Calculated properties

yttrium and tungsten co-doped tetragonal-phase ZrO2 (P42/nmc), at 6.25% and 3.12% of cation sites, respectively (zero stress, one Zr29Y2WO64 special quasirandom structure (SQS)) was studied in r²SCAN+rVV10, where its average dynamical charge of Y, Born (transverse) equals 4.02 e, its average dynamical charge of Zr, Born (transverse) equals 5.45 e, its average dynamical charge of W, Born (transverse) equals 6.17 e and its average dynamical charge of O, Born (transverse) equals -2.69 e.